{"compound": "2H-AlN", "system": "beryllium substituting for aluminum complexed with zirconium substituting for aluminum, charge 0, atom: Be with 4 N at 1.78 to 1.92 Å, part of the defect", "method": "r²SCAN", "Bader charge of Be (ground state) [e]": 1.70}
{"compound": "BN", "space_group": "F-43m", "system": "Be on B's site next to Si on B's site, charge 0, atom: Be with 4 N at 1.62 to 1.66 Å, part of the defect", "method": "r²SCAN", "Bader charge of Be (ground state) [e]": 1.66}